Calculations on Pb2Cd3SnS6 in P3m1, No. 156 with M06-SX yield a volume of 23.1 Å3/atom.
Calculations on ordered Cd0.25Hg0.75S0.25Te0.75 in Amm2, No. 38 (-1% biaxial strain in the (001) plane) with r2SCAN yield a volume of 32.8 Å3/atom.
With PET-OMat-S (machine-learned potential), we obtain for ZnCd5S2Te4 in P3m1, No. 156 a volume of 31.6 Å3/atom.
With PBEsol+D3(BJ), we obtain for Sr2TeI2 in P-3m1, No. 164 a volume of 38.6 Å3/atom.